TiTaPd6 (P4/mmm) by DFT-r2SCAN → EFG tensor eigenvalue Vzz for Ti -2.04 ×10²¹ V/m², (Vxx − Vyy)/Vzz at the Ti site 0.00, absolute value of eQV_zz/h at the titanium nucleus 12.2 MHz, highest Ti NQR frequency 2.61 MHz, EFG tensor eigenvalue Vzz for Ta -2.28 ×10²¹ V/m², (Vxx − Vyy)/Vzz at the Ta site 0.00
MnCu₄Si₂S₇ (#5) by DFT-r2SCAN → enthalpy of formation -0.65 eV atom⁻¹
Y3InTe6 (Cmc21) by r2SCAN+rVV10 shifted to the HSE06 gap → refractive index na at 589 nm 3.53, index of refraction for b-polarized light (589 nm) 3.40, nc(589 nm) 3.69
Mg-In-Bi compound Mg₂In₄Bi₃ (#2) by r2SCAN+rVV10 → B0 39 GPa